First-principles data

Al2 Bi1 P1 (I-42d)
functional: r2SCAN
computed band gap: 1.20 eV